Computed values

r2SCAN run on amorphous Co53Fe27Hf14Si6 (remark: a learned potential made the glass; this method failed its lab check) finished: lattice component of the thermal conductivity at room temperature = 0.68 W m⁻¹ K⁻¹
r2SCAN run on amorphous Fe60Co29Nb11 (remark: a learned potential made the glass; some cells are partly ordered; this method failed its lab check) finished: lattice component of the thermal conductivity at room temperature = 0.93 W m⁻¹ K⁻¹
r2SCAN run on amorphous Fe64Ta20Si16 (remark: a learned potential made the glass; some cells are partly ordered; this method failed its lab check) finished: lattice component of the thermal conductivity at room temperature = 0.59 W m⁻¹ K⁻¹
r2SCAN run on melt-quenched amorphous Fe76B12Co12 (remark: a learned potential made the glass; this method failed its lab check) finished: lattice component of the thermal conductivity at room temperature = 0.96 W m⁻¹ K⁻¹
r2SCAN run on amorphous Fe60Co24B16 (remark: a learned potential made the glass; some cells are partly ordered; this method failed its lab check) finished: lattice component of the thermal conductivity at room temperature = 0.91 W m⁻¹ K⁻¹
r2SCAN run on melt-quenched amorphous Co44Fe20Si19B17 (remark: a learned potential made the glass; this method failed its lab check) finished: lattice component of the thermal conductivity at room temperature = 0.84 W m⁻¹ K⁻¹
r2SCAN run on melt-quenched amorphous Co74Mo13Sc13 (remark: a learned potential made the glass; this method failed its lab check) finished: lattice component of the thermal conductivity at room temperature = 0.83 W m⁻¹ K⁻¹
r2SCAN run on amorphous Fe72B28 (remark: a learned potential made the glass; this method failed its lab check) finished: lattice component of the thermal conductivity at room temperature = 0.86 W m⁻¹ K⁻¹
r2SCAN run on melt-quenched amorphous Fe79B12Si9 (remark: a learned potential made the glass; this method failed its lab check) finished: lattice component of the thermal conductivity at room temperature = 0.95 W m⁻¹ K⁻¹
r2SCAN run on melt-quenched amorphous Fe59Cr25B11Si5 (remark: a learned potential made the glass; this method failed its lab check) finished: lattice component of the thermal conductivity at room temperature = 0.92 W m⁻¹ K⁻¹
r2SCAN run on melt-quenched amorphous Co82Zr7B6P5 (remark: a learned potential made the glass; some cells are partly ordered; this method failed its lab check) finished: lattice component of the thermal conductivity at room temperature = 0.87 W m⁻¹ K⁻¹
r2SCAN run on melt-quenched amorphous Fe81B10C9 (remark: a learned potential made the glass; this method failed its lab check) finished: lattice component of the thermal conductivity at room temperature = 0.95 W m⁻¹ K⁻¹
r2SCAN run on melt-quenched amorphous Fe76B14Co10 (remark: a learned potential made the glass; some cells are partly ordered; this method failed its lab check) finished: lattice component of the thermal conductivity at room temperature = 0.96 W m⁻¹ K⁻¹
r2SCAN run on melt-quenched amorphous Fe72Si14P7Ta7 (remark: a learned potential made the glass; some cells are partly ordered; this method failed its lab check) finished: lattice component of the thermal conductivity at room temperature = 0.76 W m⁻¹ K⁻¹
r2SCAN run on melt-quenched amorphous Co79B11Si10 (remark: a learned potential made the glass; this method failed its lab check) finished: lattice component of the thermal conductivity at room temperature = 0.93 W m⁻¹ K⁻¹
r2SCAN run on melt-quenched amorphous Ni46Fe38B16 (remark: a learned potential made the glass; some cells are partly ordered; this method failed its lab check) finished: lattice component of the thermal conductivity at room temperature = 0.96 W m⁻¹ K⁻¹
r2SCAN run on melt-quenched amorphous Fe69Si17B14 (remark: a learned potential made the glass; this method failed its lab check) finished: lattice component of the thermal conductivity at room temperature = 0.89 W m⁻¹ K⁻¹
r2SCAN run on melt-quenched amorphous Fe74B16Mo10 (remark: a learned potential made the glass; this method failed its lab check) finished: lattice component of the thermal conductivity at room temperature = 0.88 W m⁻¹ K⁻¹
r2SCAN run on melt-quenched amorphous Fe67Zr20B13 (remark: a learned potential made the glass; this method failed its lab check) finished: lattice component of the thermal conductivity at room temperature = 0.71 W m⁻¹ K⁻¹
r2SCAN run on melt-quenched amorphous Fe70B18P7Ta5 (remark: a learned potential made the glass; this method failed its lab check) finished: lattice component of the thermal conductivity at room temperature = 0.76 W m⁻¹ K⁻¹
r2SCAN run on melt-quenched amorphous Fe73B22Si5 (remark: a learned potential made the glass; this method failed its lab check) finished: lattice component of the thermal conductivity at room temperature = 0.89 W m⁻¹ K⁻¹
r2SCAN run on melt-quenched amorphous Fe71W15B14 (remark: a learned potential made the glass; this method failed its lab check) finished: lattice component of the thermal conductivity at room temperature = 0.65 W m⁻¹ K⁻¹
r2SCAN run on melt-quenched amorphous Fe40B35Co25 (remark: a learned potential made the glass; this method failed its lab check) finished: lattice component of the thermal conductivity at room temperature = 0.85 W m⁻¹ K⁻¹
r2SCAN run on melt-quenched amorphous Fe75B20Ni5 (remark: a learned potential made the glass; this method failed its lab check) finished: lattice component of the thermal conductivity at room temperature = 0.96 W m⁻¹ K⁻¹
r2SCAN run on amorphous Fe83B12P5 (remark: a learned potential made the glass; this method failed its lab check) finished: lattice component of the thermal conductivity at room temperature = 0.93 W m⁻¹ K⁻¹
r2SCAN run on amorphous Co45Fe28B22Sc5 (remark: a learned potential made the glass; this method failed its lab check) finished: lattice component of the thermal conductivity at room temperature = 0.88 W m⁻¹ K⁻¹
r2SCAN run on melt-quenched amorphous Fe76B24 (remark: a learned potential made the glass; this method failed its lab check) finished: lattice component of the thermal conductivity at room temperature = 0.88 W m⁻¹ K⁻¹
r2SCAN run on melt-quenched amorphous Co82Ta18 (remark: a learned potential made the glass; some cells are partly ordered; this method failed its lab check) finished: lattice component of the thermal conductivity at room temperature = 0.70 W m⁻¹ K⁻¹
r2SCAN run on melt-quenched amorphous Fe71Zr14Co9Si6 (remark: a learned potential made the glass; some cells are partly ordered; this method failed its lab check) finished: lattice component of the thermal conductivity at room temperature = 0.82 W m⁻¹ K⁻¹
r2SCAN run on melt-quenched amorphous B20Co20Fe60 (remark: a learned potential made the glass; this method failed its lab check) finished: lattice component of the thermal conductivity at room temperature = 0.94 W m⁻¹ K⁻¹
r2SCAN run on melt-quenched amorphous Fe69B26W5 (remark: a learned potential made the glass; this method failed its lab check) finished: lattice component of the thermal conductivity at room temperature = 0.78 W m⁻¹ K⁻¹
r2SCAN run on amorphous Fe68B27Al5 (remark: a learned potential made the glass; this method failed its lab check) finished: lattice component of the thermal conductivity at room temperature = 0.86 W m⁻¹ K⁻¹